Computed values

According to HSE06, a two-dimensional crystal of BiSbTe3 (biaxially strained in plane by +4.5%) has a computed band gap of 0.77 eV.

According to rSCAN, ordered Nb0.25Ta0.75O2 (P4/mmm) (remark: doubtful) has a density of states within about 0.4 eV of the Fermi level of 0.869 states/eV per atom.

At the PBEsol level, the Co-Cu compound CoCu2 (C2/m) shows a formation energy of 0.17 eV/atom.

At the LDA level, omega-phase Ti (remark: without LO-TO splitting) shows a highest zone-center phonon of 224 cm-1.